Computed values

* Ag2ZrF6 (P21/c): r2SCAN shifted to the HSE06 gap absorption threshold for vertical transitions at α = 1 μm⁻¹ 5.29 eV, computed blueshift of the absorption onset from the bandgap 0.80 eV, absorption threshold for vertical transitions at α = 10 μm⁻¹ 6.54 eV, α at 589 nm (direct transitions only) 0.00 per μm, theoretical maximum power conversion efficiency of a 0.5 μm thick solar cell from direct absorption 0.0 %
* KHg$_2$InSe$_4$ (I222, no. 23): r2SCAN+rVV10 VB1–VB2 splitting 0.09 eV
* BiGaTe$_3$ (P2$_1$/m, no. 11): r2SCAN+rVV10 DOS effective mass m$_d$* of the conduction band 0.45 m_0, effective DOS N$_c$ (T = 300 K) 7.5e+18 cm⁻³, energy separation between the two lowest conduction bands 0.38 eV, hole effective mass m$_h$* 0.65 m_0, density-of-states mass m$_d$* for holes 1.8 m_0, effective valence band density of states (300 K) 6e+19 cm⁻³
* SrFe(AsO4)2 (C2/m): r2SCAN+U zz component of the As electric-field-gradient tensor in its principal axis system -6.57 ×10²¹ V/m², As quadrupolar asymmetry parameter η$_Q$ 0.93, absolute value of the nuclear quadrupole coupling constant of arsenic 49.4 MHz, highest ν$_{NQR}$(As) 28.0 MHz
* Ba$_2$Ti$_3$O$_8$ (C2/m, no. 12): DFT (r2SCAN) average Bader volume of Ba 25.0 Å³, average Bader volume of Ti 7.0 Å³, average Bader volume of O 14.6 Å³
* Sr$_4$Fe$_6$O$_{13}$ (Iba2, no. 45): r2SCAN+U linear pressure coefficient of E$_g$ -46.3 meV/GPa, computed dE_g/d ln V 5.70 eV, computed dE_g^dir/d ln V 5.91 eV, d ln μ/d ln V of the magnetic moment μ 0.07, inverse volume compressibility 123 GPa
* Zn(BF4)F (C2/c): DFT (r2SCAN) Pugh's ratio B/G 1.68, speed of longitudinal sound waves 4.15 km/s, transverse acoustic velocity 2.39 km/s, mean sound velocity v$_m$ 2.65 km/s, θ$_D$ 346 K, minimum lattice thermal conductivity κ$_{min}$ 0.95 W/(m K)
* Rb3VTe2Se2 (Fmm2): r2SCAN+rVV10 nearest-neighbour bond length d(V–Se) 2.25 angstrom, nearest-neighbour bond length d(V–Te) 2.54 angstrom, nearest-neighbour bond length d(Rb–Se) 3.37 angstrom
* KCaCdBr$_5$ (C2/c, no. 15): hybrid DFT (HSE06) computed minimum vertical gap between the valence and conduction bands 4.56 eV, computed band gap in the presence of spin-orbit coupling 4.44 eV, computed lowest direct energy gap with spin–orbit effects 4.44 eV
* Sc$_2$NiAg (P4/mmm, no. 123): DFT (r2SCAN) nearest-neighbour bond length d(Sc–Ni) 2.74 angstrom, nearest-neighbour bond length d(Sc–Ag) 2.97 angstrom
* LiCoP$_2$O$_7$ (P2$_1$, no. 4): r2SCAN+U avg. spin mag. moment per Co (own + induced) 4 Bohr magnetons
* FeIrPt2 (Cmmm): DFT (r2SCAN) average partial charge on iron by Bader partitioning 0.89 e, average partial charge on iridium by Bader partitioning -0.10 e, average partial charge on platinum by Bader partitioning -0.40 e
* Cu$_2$Ga$_2$Al (Pmmn, no. 59): DFT (r2SCAN) hyperbolic bandwidth 0.00 eV, average interband ε₂ between 800 and 2500 nm 43
* BaPt$_2$Al$_2$ (P2$_1$/c, no. 14): DFT (r2SCAN) nearest-neighbour bond length d(Pt–Al) 2.43 angstrom, nearest-neighbour bond length d(Ba–Pt) 3.30 angstrom
* YZr$_5$Zn$_6$ (Immm, no. 71): DFT (r2SCAN) ε″ (interband, 3 eV) 15, ε″ (interband, 5 eV) 6.3
* C12H19Cl2N3OPd (P-1): r2SCAN+rVV10 shifted to the HSE06 gap absorption threshold for vertical transitions at α = 1 μm⁻¹ 4.57 eV, computed blueshift of the absorption onset from the bandgap 0.41 eV, absorption threshold for vertical transitions at α = 10 μm⁻¹ 6.05 eV, α at 589 nm (direct transitions only) 0.00 per μm, theoretical maximum power conversion efficiency of a 0.5 μm thick solar cell from direct absorption 0.0 %
* C12H12CoO6 (P21/c): r2SCAN+rVV10 number of electrons in occupied 2p states per O atom 4.9, band center ε_2p − E$_{VBM}$ of occupied O states -5.07 eV
* CaY$_3$Au$_2$ (Pmc2$_1$, no. 26): DFT (r2SCAN) bulk elastic modulus 60 GPa
* RhPd$_3$In$_4$ (P4/mmm, no. 123): DFT (r2SCAN) ρ × λ (worst axis) 12.9 ×10⁻¹⁶ Ω m²
* Ni2CuSn4 (R-3m): DFT (r2SCAN) elastic shear modulus 48.4 GPa, Young's modulus of elasticity 125 GPa, Poisson's ratio 0.29, calculated density 8.35 g/cm^3, inverse volume compressibility 101 GPa, universal anisotropy factor A$_U$ 0.13
* YScZn3 (C2/m): DFT (r2SCAN) DOS(E$_F$) 0.39 per eV per atom
* Ca3Cu4Si2 (C2/m): DFT (r2SCAN) λ at the reflectance dip 690 nm, reflectance at the local minimum of the reflection spectrum 51 %
* MnCuAl$_2$ (P4/mmm, no. 123): DFT (r2SCAN) elastic stiffness constant C$_{11}$ 206 GPa, elastic stiffness constant C$_{12}$ 57.6 GPa, elastic stiffness constant C$_{13}$ 99.7 GPa, elastic stiffness constant C$_{33}$ 133 GPa, elastic stiffness constant C$_{44}$ 105 GPa, elastic stiffness constant C$_{66}$ 84.3 GPa
* K$_3$NaMg$_2$Cl$_8$ (P-3m1, no. 164): hybrid DFT (HSE06) computed minimum vertical gap between the valence and conduction bands 6.29 eV, computed band gap in the presence of spin-orbit coupling 6.28 eV